- LiNa3N12 (C2/m): B3LYP (remark: doubtful: it includes the strain energy of another functional's geometry) energy of mixing ΔE_mix (reference states: LiN3 and NaN3, both in space group C2/m) 9.919 meV/atom